Relaxed structures from a DFT study of Mg at the Σ5 (001) twist grain boundary in fcc Ir

They can include metastable forms and reference structures, such as a clean host or a free molecule. Learned potentials proposed many of the starting structures, and made any amorphous part.

A bicrystal and its third vector (Ir139Mg), relaxed in r2SCAN:
140
Lattice="6.0794 6.0794 0.0007 -6.0794 6.0794 -0.0015 -1.2178 -2.4347 27.4471" pbc="T T T"
Ir 0.001 0.001 0.864
Ir 0.001 6.08 0.857
Ir -1.229 2.446 1.17
Ir 1.232 3.634 1.173
Ir -2.442 4.849 1.171
Ir 3.637 4.848 1.171
Ir -3.633 7.311 1.168
Ir 2.446 7.309 1.171
Ir -1.228 8.524 1.17
Ir 1.233 9.713 1.171
Ir 0.605 1.812 3.002
Ir -3.038 3.039 3.036
Ir 3.042 3.039 3.037
Ir -0.605 4.269 3.001
Ir -4.266 5.476 3.002
Ir 1.814 5.473 3.003
Ir -1.81 6.686 3
Ir 4.269 6.682 3.002
Ir 0.609 7.89 3.001
Ir -0.602 10.349 3.001
Ir 0.002 0 4.943
Ir -1.204 2.434 4.938
Ir 1.204 3.644 4.938
Ir -2.433 4.876 4.937
Ir 3.647 4.873 4.939
Ir 0.002 6.08 4.937
Ir -3.643 7.285 4.938
Ir 2.438 7.283 4.938
Ir -1.201 8.515 4.937
Ir 1.208 9.724 4.939
Ir 0.624 1.821 6.865
Ir -3.037 3.039 6.862
Ir 3.042 3.039 6.862
Ir -0.624 4.259 6.861
Ir -4.256 5.458 6.863
Ir 1.822 5.454 6.861
Ir -1.818 6.704 6.86
Ir 4.261 6.7 6.864
Ir 0.629 7.899 6.862
Ir -0.619 10.337 6.863
Ir 0.003 -0.002 8.789
Ir -1.197 2.431 8.788
Ir 1.214 3.656 8.778
Ir -2.42 4.867 8.778
Ir 3.65 4.879 8.788
Ir 0.002 6.079 8.771
Ir -3.645 7.278 8.787
Ir 2.426 7.29 8.779
Ir -1.209 8.502 8.777
Ir 1.202 9.727 8.788
Ir -1.804 0.61 10.723
Ir 0.614 1.804 10.725
Ir -3.037 3.039 10.687
Ir 3.042 3.039 10.687
Ir -0.611 4.264 10.719
Ir -4.27 5.466 10.723
Ir 1.818 5.464 10.719
Ir -1.813 6.692 10.717
Ir 0.617 7.892 10.719
Ir -0.609 10.351 10.723
Ir 1.212 3.614 12.549
Ir 2.466 7.288 12.549
Ir -1.207 8.542 12.548
Ir -1.232 2.48 12.57
Ir -4.843 3.597 12.57
Ir 3.6 4.843 12.573
Ir -2.461 4.869 12.55
Ir -3.596 7.313 12.569
Mg 0.003 -0.002 12.842
Ir 0.004 6.076 12.855
Ir -3.035 3.038 14.595
Ir 3.044 3.036 14.595
Ir -0.603 1.811 14.91
Ir -5.468 4.261 14.909
Ir 0.603 4.267 14.893
Ir -1.8 5.48 14.89
Ir 4.273 5.47 14.908
Ir -4.262 6.682 14.905
Ir 1.811 6.673 14.889
Ir -0.593 7.884 14.893
Ir -2.43 1.222 16.723
Ir 1.236 2.429 16.723
Ir -1.222 3.653 16.732
Ir -3.644 4.848 16.722
Ir 2.426 4.85 16.737
Ir -2.419 7.301 16.735
Ir 1.234 8.497 16.737
Ir -1.223 9.722 16.72
Ir 0.007 -0.001 16.755
Ir 0.007 6.08 16.769
Ir -1.833 -0.606 18.664
Ir -0.6 1.832 18.664
Ir -3.036 3.037 18.662
Ir 3.043 3.037 18.662
Ir -5.471 4.241 18.664
Ir 0.614 4.244 18.663
Ir -1.828 5.466 18.662
Ir -4.238 6.68 18.67
Ir 1.837 6.686 18.671
Ir -0.606 7.908 18.665
Ir 0.006 -0.01 20.595
Ir -2.421 1.222 20.589
Ir -4.867 2.422 20.59
Ir 1.213 2.421 20.589
Ir -1.211 3.65 20.583
Ir -3.643 4.861 20.587
Ir 2.438 4.862 20.591
Ir 0.006 6.069 20.601
Ir -2.422 7.3 20.589
Ir -1.214 9.731 20.58
Ir -1.817 -0.598 22.512
Ir -0.605 1.811 22.513
Ir -3.047 3.04 22.509
Ir 3.032 3.04 22.509
Ir -5.456 4.249 22.511
Ir 0.625 4.25 22.513
Ir -1.817 5.478 22.512
Ir -4.25 6.683 22.516
Ir 1.828 6.686 22.518
Ir -0.608 7.889 22.512
Ir -4.858 2.421 24.449
Ir -1.215 3.643 24.407
Ir -3.643 4.872 24.449
Ir -2.442 7.294 24.448
Ir -1.214 9.722 24.405
Ir 0.015 -0.003 24.452
Ir -2.442 1.213 24.451
Ir 1.221 2.42 24.451
Ir 2.437 4.871 24.45
Ir 0.015 6.078 24.454
Ir -1.808 -0.626 26.28
Ir -0.615 1.836 26.281
Ir -3.019 3.049 26.283
Ir 3.061 3.049 26.282
Ir -5.487 4.24 26.28
Ir 0.594 4.241 26.281
Ir -1.809 5.454 26.278
Ir -0.616 7.917 26.279
Ir -4.252 6.684 26.581
Ir 1.826 6.684 26.583

A bicrystal and its third vector (Ir69Mg), relaxed in r2SCAN:
70
Lattice="6.0794 0 0.0017 0 6.0794 -0.0008 -1.215 -2.4363 27.4606" pbc="T T T"
Ir 0.004 0.001 0.861
Ir 2.45 1.231 1.172
Ir 4.855 2.446 1.173
Ir 1.236 3.635 1.173
Ir 3.641 4.849 1.173
Ir 4.273 0.605 3.004
Ir 0.61 1.812 3.003
Ir 3.046 3.04 3.036
Ir 5.48 4.27 3.005
Ir 1.818 5.475 3.005
Ir 0.006 0 4.94
Ir 2.441 1.205 4.941
Ir 4.881 2.435 4.941
Ir 1.21 3.644 4.941
Ir 3.651 4.876 4.941
Ir 4.266 0.625 6.866
Ir 0.632 1.821 6.867
Ir 3.047 3.039 6.863
Ir 5.461 4.258 6.867
Ir 1.827 5.455 6.866
Ir 0.007 -0.001 8.781
Ir 2.428 1.207 8.783
Ir 4.879 2.421 8.783
Ir 1.214 3.659 8.783
Ir 3.666 4.872 8.784
Ir 1.822 -0.621 10.72
Ir 4.272 0.619 10.72
Ir 0.628 1.812 10.72
Ir 3.047 3.039 10.695
Ir 5.467 4.265 10.721
Ir 2.501 1.213 12.575
Ir 4.874 2.493 12.574
Ir 1.22 3.584 12.574
Ir 3.592 4.866 12.576
Mg 0.007 -0.002 12.841
Ir 3.049 3.037 14.602
Ir 4.276 -0.61 14.919
Ir 1.821 0.6 14.916
Ir -0.6 1.809 14.92
Ir 0.613 4.26 14.92
Ir 2.429 -1.234 16.747
Ir 3.662 1.221 16.747
Ir 1.239 2.417 16.746
Ir 4.858 3.65 16.745
Ir 0.01 -0.002 16.767
Ir 4.253 -0.614 18.677
Ir 1.841 0.604 18.685
Ir -0.602 1.827 18.678
Ir 3.046 3.034 18.68
Ir 0.616 4.242 18.677
Ir 2.44 -1.22 20.605
Ir 0.009 -0.012 20.614
Ir 3.66 1.219 20.606
Ir 1.215 2.419 20.605
Ir 4.87 3.649 20.598
Ir 0.627 -1.831 22.527
Ir 4.266 -0.601 22.527
Ir 1.831 0.603 22.531
Ir -0.603 1.808 22.527
Ir 3.035 3.038 22.527
Ir 4.868 3.641 24.422
Ir 2.441 -1.21 24.465
Ir 0.018 -0.004 24.468
Ir 3.641 1.211 24.466
Ir 1.225 2.418 24.465
Ir 0.597 -1.84 26.296
Ir 4.275 -0.628 26.295
Ir -0.611 1.835 26.296
Ir 3.065 3.047 26.298
Ir 1.83 0.601 26.598
